{"compound": "polar Pca2₁ phase of HfO₂ with 12.5 cat.% Gd and compensating vacancies on 3.12% of O sites", "system": "biaxially strained (+2%) (001) film, one Hf₂₈Gd₄O₆₂ special quasi-random supercell, monodomain state, direction 1 the long axis and direction 3 the polar axis, with P measured from fluorite", "method": "PBEsol", "remark": "not checked against measurements", "out-of-plane d33,f of a substrate-clamped film [pm/V]": -11.13}
{"compound": "wurtzite ZnO alloyed with Be at 25% of the cation sites", "system": "(0001) film, -2% epitaxial strain, one Zn₃₆Be₁₂O₄₈ SQS supercell, single-domain state", "method": "r2SCAN", "remark": "the same calculation in r2SCAN+rVV10 missed its lab check; linear only in small strains", "out-of-plane d33,f of a substrate-clamped film [pm/V]": 2.21}
{"compound": "polar Pca2₁ phase of ZrO₂ with 6.25 cat.% Al and compensating vacancies on 1.56% of O sites", "system": "biaxially strained (+2%) (111) film, one Zr₃₀Al₂O₆₃ special quasi-random supercell, monodomain state, direction 1 the long axis and direction 3 the polar axis, with P measured from fluorite", "method": "LDA", "remark": "not checked against measurements; functionals disagree widely", "out-of-plane d33,f of a substrate-clamped film [pm/V]": 2.34}
{"compound": "polar Pca2₁ phase of ZrO₂ with 3.12 cat.% Mg and compensating vacancies on 1.56% of O sites", "system": "biaxially strained (0%) (111) film, one Zr₃₁MgO₆₃ special quasi-random supercell, monodomain state, direction 1 the long axis and direction 3 the polar axis, with P measured from fluorite", "method": "r2SCAN", "remark": "not checked against measurements", "out-of-plane d33,f of a substrate-clamped film [pm/V]": -2.38}